With DFT (r2SCAN), we obtain for a cadmium-for-silver substitution (CdAg) in Sc5Co2Ag [Fmmm] (sublattice concentration 1/4) a unit-cell edge length a of 10.03 Å, a b-axis lattice constant of 10.03 Å, a lattice constant c of 12.22 Å, a mean dopant–neighbour distance over the 10 closest atoms of 3.047 Å and a relative change in volume per atom of 0.732 %.
Calculations on Ba2AlTe4 [P21/m] with DFT (r2SCAN) yield a unit-cell edge length a of 8.146 Å, a b-axis lattice constant of 6.805 Å and a lattice constant c of 9.920 Å.
Calculations on ordered Sr0.5Ca2.5Zn2 [P4/mmm] with DFT (r2SCAN) yield a unit-cell edge length a of 3.711 Å, a lattice constant c of 20.91 Å, a ρ_calc of 3.168 g/cm3, an average nearest-neighbor distance of 3.222 Å and a shortest interatomic distance of 3.152 Å.
Calculations on a niobium-for-indium substitution (NbIn) in InGaS3 [P61] (sublattice concentration 1/6) with hybrid DFT (HSE06) yield a unit-cell edge length a of 6.811 Å, a lattice constant c of 18.16 Å, a mean dopant–neighbour distance over the 5 closest atoms of 2.497 Å and a relative change in volume per atom of 0.294 %.
Calculations on V3Ni5 [Pbam] with DFT (r2SCAN) yield a unit-cell edge length a of 5.111 Å, a b-axis lattice constant of 10.21 Å and a lattice constant c of 3.452 Å.
With DFT (r2SCAN), we obtain for a gallium-for-zinc substitution (GaZn) (site 1 of 4) in Ta3MoZn8 [P3m1] (sublattice concentration 1/24) a unit-cell edge length a of 4.972 Å, a lattice constant c of 8.031 Å, a mean dopant–neighbour distance over the 6 closest atoms of 2.528 Å and a relative change in volume per atom of 0.139 %.
With DFT (r2SCAN), we obtain for an indium-for-gallium substitution (InGa) in ordered CuGaSe1.5Te0.5 [C2] (sublattice concentration 1/8) a unit-cell edge length a of 12.72 Å, a b-axis lattice constant of 5.736 Å, a lattice constant c of 5.748 Å, a mean dopant–neighbour distance over the 4 closest atoms of 2.641 Å and a relative change in volume per atom of 1.494 %.
Calculations on LaB2 [P6/mmm] with DFT-PBEsol yield a unit-cell edge length a of 3.286 Å, a lattice constant c of 4.275 Å, a ρ_calc of 6.668 g/cm3, an average nearest-neighbor distance of 2.217 Å and an average distance between La and its 12 nearest neighbours of 2.858 Å.